DFT-r2SCAN predicts that substitutional Sn on the Nb site in Au2Nb (space group P6/mmm) (1 of 9 replaced) (remark: doubtful) has a substitutional energy of 1.4 eV.

HSE03+SOC gives substitutional Si on the Ni site in D011 nickel trialuminide (1 of 8 replaced) a D(E) averaged from about 0.4 eV below to about 0.4 eV above EF of 0.224 states/eV per atom.

DFT-HSE06 gives the CoO3Rb2 (110) surface (space group Cmce) (7.8 Å thick film) (remark: not the ground state) a largest on-site spin moment of 2.776 μ_B.

DFT-HSE06 gives a neutral Bi-on-Ni antisite in BiNiSe (space group P2_13) (supercell size: 24 atoms) a D(E) averaged from about 0.4 eV below to about 0.4 eV above EF of 0.322 states/eV per atom.

DFT-r2SCAN gives AlCoLa2O6 (space group R-3) an E_form of -3.1 eV/atom.

DFT-PBEsol predicts that the Ag4CuS2 (0001) surface (space group R-3m) (21.3 Å thick film) has a specific surface energy of 0.2 J/m^2.

r2SCAN+SOC gives a neutral vacancy on the Rh sublattice in PtRhSi2Y (space group I-4m2) (supercell size: 25 atoms) a D(E) averaged from about 0.4 eV below to about 0.4 eV above EF of 0.443 states/eV per atom.

DFT-PBEsol gives Sn substituting for Ga (next to 3 Cu and 3 Ni) in Zr2Ni3CuGa2 (space group P3m1) (1 in 8) a substitutional energy of 0.3 eV.

DFT-r2SCAN gives AlCoHfRu (space group F-43m) a D(E) averaged from about 0.4 eV below to about 0.4 eV above EF of 0.156 states/eV per atom.

SCAN gives Ga3In3LaY2 (space group Amm2) (remark: doubtful: it includes the strain energy of another functional's geometry) an energy relative to the composition-weighted average of InYGa and InLaGa in their P-62m forms of 6.423 meV per atom.

PET-OMat-S (machine-learned potential) predicts that Al5Cu4Ni (space group P4/mmm) has an E_form of -0.3 eV/atom.

DD-RSH-CAM gives Al5GaP6Si6 (space group Cm) a theoretical E_gap of 1.8 eV.

MS-PBEl predicts that CaLa4MgS6 (space group P2/m) has a mean atomic volume of 24 Å³/atom.

vdW-DF2 predicts that substitutional Gd on the Ti site (6-fold site) in TiO (titanium monoxide) (space group P-62m) (1 of 18 replaced) has a D(E) averaged from about 0.4 eV below to about 0.4 eV above EF of 0.166 states/eV per atom, a spin polarization near the Fermi level of -2.10 %, a net magnetic moment of the simulation cell (spin only) of 6.905 μ_B and a largest on-site spin moment of 6.698 μ_B.

r2SCAN+rVV10 predicts that the Ag3Sn (10-10) surface (space group P6_3/mmc) (10.3 Å thick film) (remark: doubtful) has an electron work function of 4.4 eV.

DFT-PBEsol predicts that CuRbS3U (space group Cmcm) has a D(E) averaged from about 0.4 eV below to about 0.4 eV above EF of 0.957 states/eV per atom, a spin polarization near the Fermi level of 97.04 % and a largest on-site spin moment of 1.768 μ_B.

DFT-PBEsol gives Au6In3Sb2 (space group P2_1/c) a D(E) averaged from about 0.4 eV below to about 0.4 eV above EF of 0.334 states/eV per atom.

DFT-r2SCAN gives Al substituting for Ge (next to 5 Ge, 2 Mo and 3 Ti) in TiMo2Ge6 (space group C222) (1 in 24) a substitutional energy of -0.6 eV.

DFT-PBEsol gives a neutral vacancy on the Au sublattice (next to 4 Ag and 8 Au) in AgAu4Ni (space group P4/mmm) (supercell size: 24 atoms, reference: pure elements) a formation enthalpy of 0.8 eV.

DFT-HSE06 predicts that C2N4Si (space group Pn-3m) (remark: doubtful: the step to a band edge, which was taken from another method's bands, may not hold here) has a theoretical largest spacing between adjacent energy levels near the Fermi level of 5.430 eV and a theoretical highest occupied to lowest unoccupied eigenvalue gap of 5.430 eV.

DFT (LDA) gives the KRbS (001) surface (space group Pnma) (9.4 Å thick film) a theoretical smallest direct gap of 2.033 eV.

DFT-PBEsol gives BPt2 (space group Fddd) a D(E) averaged from about 0.4 eV below to about 0.4 eV above EF of 0.301 states/eV per atom.

DFT-r2SCAN gives AlCaSi (space group I4_1md) a D(E) averaged from about 0.4 eV below to about 0.4 eV above EF of 0.335 states/eV per atom.

DFT-r2SCAN gives the CsSe2V (001) surface (space group C2/c) (10.6 Å thick film) a mean nearest-neighbor separation of 2.708 angstrom, a film thickness (nucleus to nucleus) of 10.05 angstrom and a minimum distance between any two atoms of 2.255 angstrom.